Simulation summary

Compound	Symmetry	Method	Shear modulus [GPa]	E-modulus [GPa]
Ni1 O4 Te1	P2_1/c	r2SCAN+U	93	235